Calculated properties

r2SCAN+D4 gives VBr4F (Fmm2, no. 42) a density of 3.42 g/cm³ and an energy above competing phases of 90 meV/atom. r2SCAN+U predicts that Mg2FeWO6 (P1) has a density of 5.88 g/cm³. PBE gives CsRh4P12 (Im-3, no. 204) a density of 5.55 g/cm³, an energy above competing phases of 74 meV/atom, a cohesive energy of 4.39 eV/atom and a states at Fermi level of 0.31 per eV per atom. r²SCAN predicts that Co2Pd2Pt (P41212) has a density of 12.84 g/cm³, an energy above competing phases of 47 meV/atom, a cohesive energy of 4.70 eV/atom and a states at Fermi level of 0.89 per eV per atom. r2SCAN+rVV10 gives Sr4Ni11O25 (P-1) a density of 5.14 g/cm³, an energy above competing phases of 29 meV/atom and a cohesive energy of 4.80 eV/atom. PBE predicts that K2SrCd3 (P63/mmc, no. 194) has a density of 3.65 g/cm³, an energy above competing phases of 113 meV/atom, a cohesive energy of 1.02 eV/atom and a states at Fermi level of 0.61 per eV per atom. r2SCAN+rVV10 gives K2HgGeSe4 (I-42m, no. 121) a density of 5.12 g/cm³, an energy above competing phases of -15 meV/atom and a cohesive energy of 3.02 eV/atom. r²SCAN gives ScWF6 (Fm-3m, no. 225) a density of 4.24 g/cm³, an energy above competing phases of 167 meV/atom and a cohesive energy of 5.38 eV/atom. r²SCAN gives Rb3Na2Lu5O10 (R-3m, no. 166) a density of 7.43 g/cm³, an energy above competing phases of 5 meV/atom and a cohesive energy of 5.71 eV/atom. PBE predicts that BaGd2CuO5 (Gd211) (P4/mbm, no. 127) has a density of 7.77 g/cm³, an energy above competing phases of 38 meV/atom and a cohesive energy of 5.78 eV/atom. r²SCAN predicts that Na2ZnSn5 (C2, no. 5) has a density of 5.16 g/cm³ and a cohesive energy of 2.66 eV/atom. r²SCAN gives NaMgAlF6 (C2/m) a density of 2.99 g/cm³ and a cohesive energy of 4.98 eV/atom.